DFT results

Ag₂Zn₃Ga₂ (C2/m)
functional: r2SCAN
absorption of a small sphere in water (400 to 700 nm): 8.2 μm²/μm³
absorption of a small sphere in water (700 to 1350 nm): 1.9 μm²/μm³